DFT results

Task: estimate the HSE06@PBE result for Cd3MgSe3Te (space group P3m1) (+1.5% uniaxial strain parallel to [11-20]).
Answer: computed bandgap 1.40 eV

Q: What does GW (G₀W₀@PBE) give for AlAs2Ga2P (space group P3m1) (+1.5% biaxial strain parallel to (11-20))?
A: The computed bandgap is 1.29 eV.

Task: estimate the PBEsol result for HfSi (space group Cmmm).
Answer: computed bandgap 0.00 eV

Q: What does HSE06 give for BiCd2PTe6 (space group P31m)?
A: The computed bandgap is 0.00 eV.

Task: estimate the PBE result for Nb2ReTi (space group P2/m) (+1.2% biaxial strain parallel to (001)).
Answer: computed bandgap 0.00 eV

Q: What does PBE give for C2HfSi (space group P6_3mc)?
A: The computed bandgap is 1.03 eV.

Q: What does r²SCAN give for MgCuPBr (space group Pmm2) (on the lattice of MgCuPI)?
A: The computed bandgap is 0.00 eV.

Task: estimate the PBE result for O4TaTi (space group I-4m2) (-2% uniaxial strain parallel to [100]).
Answer: computed bandgap 0.00 eV